Ti4RhIr (P4/mmm) by r2SCAN meta-GGA -> bulk modulus 184 GPa
orthorhombic Ca$_{2}$Pd$_{6}$BAs (Pmmn, no. 59) by r2SCAN meta-GGA -> reflectance (450 nm) 45 %, reflectance (550 nm) 46 %, reflectance (633 nm) 51 %, reflectance (650 nm) 52 %
tetragonal CeNpS$_{4}$ (P4/mmm, no. 123) by r2SCAN meta-GGA -> nearest neighbours (Np–S) 2.81 Å, nearest neighbours (Ce–S) 2.84 Å
trigonal TlNpTiO$_{6}$ (P312, no. 149) by r²SCAN shifted to the HSE06 gap -> refractive index at 589 nm (across c) 2.50, refractive index at 589 nm (along c) 2.27